{"compound": "CaPb3Zr4O12", "space_group": "P1", "system": "neutral Zr vacancy (site 2 of 4), 40-atom cell", "method": "hybrid DFT (HSE06)", "mean outward shift of the defect site's first shell of neighbours [Å]": 0.247, "largest shift of a host atom [Å]": 0.741}
{"compound": "W-Rh compound W₃Rh₅", "space_group": "Amm2", "system": "neutral W vacancy (V_W) (site 3 of 3), 32-atom cell", "method": "DFT (r2SCAN)", "mean outward shift of the defect site's first shell of neighbours [Å]": -0.017, "largest shift of a host atom [Å]": 0.119}
{"compound": "Br1 Cl2 O1 Ta1", "space_group": "C2/m", "system": "neutral O vacancy (V_O), 30-atom cell", "method": "r2SCAN+D3(BJ)", "mean outward shift of the defect site's first shell of neighbours [Å]": 0.077, "largest shift of a host atom [Å]": 0.241}
{"compound": "C3 N1 Y8", "space_group": "R3̄m", "system": "neutral Y vacancy (V_Y) (next to 2 C and 1 N), 24-atom cell", "method": "DFT (r2SCAN)", "mean outward shift of the defect site's first shell of neighbours [Å]": 0.210, "largest shift of a host atom [Å]": 0.234}